Mg2HfIn3 (Cmmm) by r²SCAN -> shear modulus 41.6 GPa, Young's modulus 104 GPa, Poisson coefficient 0.25, crystal density 7.36 g/cm³, incompressibility K 69.9 GPa, universal anisotropic index 0.11